{"formula": "LiNbO3-type LiTaO3", "case": "Ti atom occupying a Li lattice site (TiLi), each chemical potential set to the energy per atom of the pure element", "xc": "rev-vdW-DF2 with HSE06 band edges", "remark": "not checked against measurements", "midgap formation energy [eV]": -3.36, "defect charge state q (E_F at midgap) [e]": 3}
{"formula": "alpha-Al2O3", "sg": "R-3c", "case": "C on Al's site, with the pure elements as reservoirs", "xc": "r2SCAN with HSE06 band edges", "remark": "not checked against measurements", "midgap formation energy [eV]": 9.29, "defect charge state q (E_F at midgap) [e]": 1}
{"formula": "cubic La2O3", "case": "Bi atom occupying a La lattice site (BiLa), Wyckoff 8a site with 6 O neighbours, mean distance 2.45 Å, chemical potentials set to the elemental phases", "xc": "r2SCAN with HSE06 band edges", "remark": "not checked against measurements", "midgap formation energy [eV]": 6.19, "defect charge state q (E_F at midgap) [e]": 0.00}
{"formula": "Mg1 O1", "sg": "Fm-3m", "case": "Se atom occupying an O lattice site (SeO), each chemical potential set to the energy per atom of the pure element", "xc": "rev-vdW-DF2 with HSE06 band edges", "remark": "not checked against measurements", "midgap formation energy [eV]": 7.77, "defect charge state q (E_F at midgap) [e]": 0.00}
{"formula": "alpha-As2Se3", "case": "Cu atom occupying an As lattice site (CuAs), at the 4e position coordinated by 3 Se atoms, mean bond length 2.43 Å, using elemental reservoirs", "xc": "HSE06 hybrid DFT", "remark": "not checked against measurements", "midgap formation energy [eV]": 0.81, "defect charge state q (E_F at midgap) [e]": -1, "defect formation energy at the valence band maximum (q = +2) [eV]": 0.03, "defect formation energy at the valence band maximum (q = -1) [eV]": 1.84, "defect formation energy at the valence band maximum (q = -2) [eV]": 3.22}
{"formula": "sinoite (Si2ON2)", "case": "interstitial Pt (Pt_{i}), each chemical potential set to the energy per atom of the pure element", "xc": "rev-vdW-DF2 with HSE06 band edges", "remark": "a lower state may be missing; not checked against measurements", "midgap formation energy [eV]": 4.09, "defect charge state q (E_F at midgap) [e]": 0.00}
{"formula": "C", "sg": "Fd-3m", "case": "Ag on C's site, with the pure elements as reservoirs", "xc": "r2SCAN with HSE06 band edges", "remark": "not converged with the cell's size; not checked against measurements", "midgap formation energy [eV]": 14.59, "defect charge state q (E_F at midgap) [e]": 0.00}
{"formula": "As1 In4 P3", "sg": "P-43m", "case": "Ge atom occupying a P lattice site (GeP), ordered compound, μ_i set to the pure elements", "xc": "rev-vdW-DF2 with HSE06 band edges", "remark": "not checked against measurements", "midgap formation energy [eV]": 1.30, "defect charge state q (E_F at midgap) [e]": -1}
{"formula": "2H-MoS2", "sg": "P63/mmc", "case": "Sc atom occupying a Mo lattice site (ScMo), each chemical potential set to the energy per atom of the pure element", "xc": "r2SCAN+rVV10 with HSE06 band edges", "remark": "not checked against measurements", "midgap formation energy [eV]": -0.37, "defect charge state q (E_F at midgap) [e]": -1}
{"formula": "alpha-SnO", "case": "Br atom occupying an O lattice site (BrO), each chemical potential set to the energy per atom of the pure element", "xc": "rev-vdW-DF2 with HSE06 band edges", "remark": "an unsure finite-size correction; not converged with the cell's size; not checked against measurements", "midgap formation energy [eV]": 4.71, "defect charge state q (E_F at midgap) [e]": 1}
{"formula": "cubic GaAs", "case": "interstitial B (B_{i}), each chemical potential set to the energy per atom of the pure element", "xc": "rev-vdW-DF2 with HSE06 band edges", "remark": "a lower state may be missing; not checked against measurements", "midgap formation energy [eV]": 3.64, "defect charge state q (E_F at midgap) [e]": 1}
{"formula": "CuAu-ordered GaAlAs2", "case": "In atom occupying a Ga lattice site (InGa), ordered compound, μ_i set to the pure elements", "xc": "HSE06 hybrid DFT", "remark": "not checked against measurements", "midgap formation energy [eV]": 0.34, "defect charge state q (E_F at midgap) [e]": 0.00, "defect formation energy at the valence band maximum (q = 0) [eV]": 0.34}